Calculated properties

Compound; Space group; Case; Functional; Remark; Result
LiYCu2P2; P-3m1; -; DFT-HSE06; -; calculated band gap 0.00 eV
Hf4GaSn; P4/mcc; 1 + 1 superlattice; DFT-PBEsol; doubtful: two programs disagree under PBEsol; k (589 nm) 2.030
LaYTa2O8; Cm; 1 + 1 superlattice; DFT-r2SCAN; -; effective mass of electrons 1.19 m_e
LuGe; Cmcm, no. 63; -; DFT-PBEsol; -; V/N 20.4 Å³/atom
SiGeO4; P2221, no. 17; 4/4 SL; DFT (LDA); -; calculated band gap 4.09 eV
MoWFe2Pt4; P4/mmm; 1 + 1 superlattice; HISS; -; calculated band gap 0.00 eV
TaSi2; I4/mmm; -; WC; -; average DOS within approximately ±0.4 eV of the Fermi level 0.286 states/eV per atom
Sb3TeS; P2/m, no. 10; 1/1 SL; SCAN; doubtful: it includes the strain energy of another functional's geometry; E_f -0.04 eV/atom